Simulation summary

r²SCAN gives neutral V_Re in hexagonal close-packed rhenium (Re-rich regime) an energy of formation of 3.31 eV.
r²SCAN gives neutral V_Mg in B2 LaMg (Mg-rich regime) an energy of formation of 1.19 eV.
r²SCAN gives neutral V_Ga in Pt9Ga3B4 [P-62c, hexagonal] (Ga-rich regime) an energy of formation of 1.73 eV.
r²SCAN gives neutral V_Si in Cu8Si [I4/mmm, tetragonal] (Si-rich regime) an energy of formation of 1.14 eV.
r²SCAN gives a neutral S vacancy in stannite Cu2ZnGeS4 [I-42m] (S-rich) an energy of formation of 2.38 eV.
r²SCAN gives neutral V_Mo in orthorhombic Bi2MoO6 (Mo-rich regime) an energy of formation of 11.20 eV.
r²SCAN gives neutral V_Ba in Ba2Pd2Al3 [C2/m, monoclinic] (Ba-rich regime) an energy of formation of 1.29 eV.
r²SCAN predicts that neutral V_Ge in MnCoGe [Pnma, orthorhombic] (Ge-rich regime) has an energy of formation of 2.23 eV.
r²SCAN gives a neutral F vacancy in SrPdF4 [I4/mcm] (F-rich) an energy of formation of 4.22 eV.
r²SCAN+rVV10 gives neutral V_Te in HgBeTe2 [I-42d, tetragonal] (Te-rich regime) (remark: ends as Hg on Te's site beside a vacancy of Hg) an energy of formation of 2.10 eV.
r²SCAN+rVV10 predicts that neutral V_Al in AgCd2AlSe4 [I-42m, tetragonal] (Al-rich regime) has an energy of formation of 4.98 eV.
r²SCAN+U gives a neutral La vacancy in CaLaFeVO6 [Pc] (La-rich) an energy of formation of 8.10 eV.